Computed values

Task: estimate the AM05 result for the (10-10) surface of La3Pt2CuIn3 (P-62m) (6.7 Å film).
Answer: computed bandgap energy 0.00 eV

Q: What does GAM give for a (010) film of ScZrZn3 (about 13 Å thick (on the ordered crystal's own axes))?
A: The vacuum work function is 2.85 eV.

Task: estimate the HSE06 result for the Ti2Ta4Nb (010) surface (P-1) (12.2 Å film) (remark: doubtful: it includes the strain energy of another functional's geometry).
Answer: specific surface energy 2.58 J/m²

Task: estimate the PBEsol result for a neutral Pt monovacancy (V_Pt) (site 3 of 4) in Ca2Pt7GaP3 (I-4m2) (26-atom cell, from the pure elements).
Answer: defect formation enthalpy ΔH_f 1.26 eV